DFT results

Formula  Symmetry  System  Functional  Remark  Result
S₆TaTe₂W₃  No. 156  neutral Te_S center (site 3 of 6), 36 atoms/cell  r2SCAN+D3(BJ)-ATM+SOC  -  density of states within about 0.4 eV of the Fermi level 0.215 states/eV per atom
Pt₃S₂Se₄  No. 156  Br_Se center (site 4 of 4), dopant: Br, 6.25%  r2SCAN+D3(BJ)-ATM  doubtful: it relaxed to a cell whose proportions differ from the given one's by over 8%  density of states within about 0.4 eV of the Fermi level 0.165 states/eV per atom
CoCu  No. 166  neutral Va_Co center, 32 atoms/cell  DFT-PBEsol  -  density of states within about 0.4 eV of the Fermi level 0.964 states/eV per atom; spin polarisation near the Fermi level -64.61 %; net spin moment of the cell 23.89 μB; largest spin moment on one atom 1.620 μB
CuFeMn₆  No. 200  neutral Va_Cu center, 32 atoms/cell  DFT-PBE  doubtful  density of states within about 0.4 eV of the Fermi level 1.486 states/eV per atom
Al₅NiPt₂Ru₂  No. 99  neutral Va_Pt center (next to 8 Al, 5 Pt and 1 Ru), 40 atoms/cell  DFT-r2SCAN  -  density of states within about 0.4 eV of the Fermi level 0.391 states/eV per atom
B₂C₂Y  No. 12  neutral Va_Y center, 30 atoms/cell  DFT-PBE  -  density of states within about 0.4 eV of the Fermi level 0.106 states/eV per atom
silver subfluoride (Ag₂F)  No. 164  -  DFT-r2SCAN  -  density of states within about 0.4 eV of the Fermi level 0.103 states/eV per atom
Ga₉NbTaZr  No. 8  -  WC  -  density of states within about 0.4 eV of the Fermi level 0.222 states/eV per atom
CrMo₃N₄  No. 187  Cu_Cr center, site fraction 1/4  DFT-PBEsol  -  density of states within about 0.4 eV of the Fermi level 0.479 states/eV per atom
S₂Se₂WZr  No. 156  Cl_S center (next to 3 Zr), dopant: Cl, 12.5%  PBE+D3(BJ)  doubtful  density of states within about 0.4 eV of the Fermi level 0.294 states/eV per atom
Co₃Ni₂Pt₂  No. 139  -  DFT-PBE  -  density of states within about 0.4 eV of the Fermi level 1.294 states/eV per atom; spin polarisation near the Fermi level -59.84 %; largest spin moment on one atom 1.794 μB
BiC₂V  No. 156  Zr_V center (5-fold site), dopant: Zr, 25%  DFT (LDA)  -  density of states within about 0.4 eV of the Fermi level 0.395 states/eV per atom; net spin moment of the cell 0.000 μB; largest spin moment on one atom 0.000 μB
CoIn₈La₂  No. 123  -  DFT-r2SCAN  -  density of states within about 0.4 eV of the Fermi level 0.448 states/eV per atom
Heusler AlNbRu₂  -  -  optB88-vdW  -  density of states within about 0.4 eV of the Fermi level 0.120 states/eV per atom
C15 Fe₂Hf  No. 227  -  DFT (LDA)  -  density of states within about 0.4 eV of the Fermi level 1.037 states/eV per atom; spin polarisation near the Fermi level -9.01 %; largest spin moment on one atom 1.657 μB
filled skutterudite LaOs₄P₁₂  -  Sb_P center, site fraction 1/24  DFT-PBE  doubtful  density of states within about 0.4 eV of the Fermi level 0.226 states/eV per atom
CSi₅  No. 12  Mg_Si center (site 1 of 5), site fraction 1/20  DFT (LDA)  -  density of states within about 0.4 eV of the Fermi level 0.163 states/eV per atom
S₂Se₂TiZr  No. 164  P_Se center, dopant: P, 25%  DFT-r2SCAN  -  density of states within about 0.4 eV of the Fermi level 0.246 states/eV per atom
As₂SnZn  No. 160  Se_As center (next to 1 Sn and 3 Zn), dopant: Se, 12.5%  DFT-PBE  doubtful  density of states within about 0.4 eV of the Fermi level 0.174 states/eV per atom
GeMgNSb  No. 156  neutral Va_Ge center, 36 atoms/cell  DFT (LDA)  doubtful  density of states within about 0.4 eV of the Fermi level 0.207 states/eV per atom
CNZr₂  No. 123  -  DFT-PBE  -  density of states within about 0.4 eV of the Fermi level 0.253 states/eV per atom; shear modulus (Hill average) 174.1 GPa; Young's modulus (Hill average) 419.9 GPa; energy of mixing from ZrN and ZrC in the Fm-3m structure -48.55 meV/atom
CoCuNi  No. 156  Li_Cu center, dopant: Li, 11.1%  DFT-PBEsol  -  density of states within about 0.4 eV of the Fermi level 1.022 states/eV per atom; spin polarisation near the Fermi level -64.43 %; net spin moment of the cell 19.57 μB; largest spin moment on one atom 1.687 μB
Ge₂SiSn  No. 160  neutral Va_Sn center, 28 atoms/cell  DFT (LDA)  -  density of states within about 0.4 eV of the Fermi level 0.254 states/eV per atom
MoN₂Ti  No. 187  -  DFT-PBEsol  -  density of states within about 0.4 eV of the Fermi level 0.459 states/eV per atom